Simulation summary

compound; space group; system; theory; density of states within about 0.4 eV of the Fermi level [states/eV per atom]
Sc4AsTe3; I4/mmm; I substituting for Te (site 1 of 2), 1 in 12; DFT (PBEsol); 0.627